DFT results

* triclinic Sn₂Si₅ in P1, No. 1, germanium on the silicon site (Ge_Si) (site 7 of 10), 1 out of 20: HSEsol+SOC DOS within ~0.4 eV of EF 0.050 states/eV per atom
* orthorhombic FeCo₃Pd₃(010) surface in Imm2, No. 44, 7.1 Å slab: HSE06 (remark: doubtful: it includes the strain energy of another functional's geometry) E_surf 1.71 J/m^2
* tetragonal Sr₂PtNSb in P4/mmm, No. 123, indium on the antimony site (In_Sb), 1 out of 6: r2SCAN a 5.703 Å, unit-cell edge length c 3.777 Å, mean distance between the dopant and its 8 nearest neighbours 3.450 Å, relative change in volume per atom -0.185 %
* tetragonal Sr₄Zn(101) surface in I4/m, No. 87, 3.7 Å slab: r2SCAN E_surf 0.50 J/m^2
* hexagonal alumina(101̄0) surface in P6₃/mmc, No. 194, 5.2 Å slab: r2SCAN EA 2.97 eV [observed: Al2O3 (amorphous): electron affinity 3 eV]
* rhombohedral ZnRhF₆ in R3̄, No. 148, antimony on the rhodium site (Sb_Rh), 1 out of 4: HSE06 calculated largest energy gap near the Fermi level 2.356 eV, total spin moment ms of the cell 2 μ_B, maximum spin magnetic moment on a single atom 0.445 μ_B
* tetragonal Ni₈Ge in I4/mmm, No. 139, neutral vacant nickel site (Va_Ni) (next to 1 Ge and 11 Ni), supercell size: 27 atoms, chemical potential limit: Ge-rich: r2SCAN E_f 1.53 eV
* Cu5Ge in Cmmm, neutral Ge-on-Cu antisite (site 1 of 3), 36-atom cell: PBEsol DOS within ~0.4 eV of EF 0.292 states/eV per atom